crystal	system	functional	remark	result
first saddle point along the reaction coordinate for Si–Ge cleavage by OH⁻ in water (SiGe modeled as a SiH(GeH3)(SiH3)-GeH3 cluster)	3 further explicit waters, etchant at 1 mol/L, direct path with no adduct; at this point: Si-O forms, Si-Ge breaks and H transfer	B3LYP-D4/C-PCM	-	Si-Ge distance (bond to the leaving group) 2.433 Å; magnitude of the imaginary frequency 102 cm-1; Si-O distance (forming bond) 2.496 Å; angle between the forming bond and the bond to the leaving group 176 degrees
gaseous Fe(CO)2	name: dicarbonyliron	binary-encounter-Bethe (BEB) theory on Hartree-Fock orbitals with an ωB97M-V threshold	not checked against measurements; Hartree-Fock's electronic state may differ from DFT's	total electron-impact ionization cross section at 8 eV 0.232 Å²; total electron-impact ionization cross section at 10 eV 0.650 Å²; total electron-impact ionization cross section at 12 eV 1.04 Å²; total electron-impact ionization cross section at 15 eV 1.53 Å²; total electron-impact ionization cross section at 20 eV 2.80 Å²; total electron-impact ionization cross section at 30 eV 5.30 Å²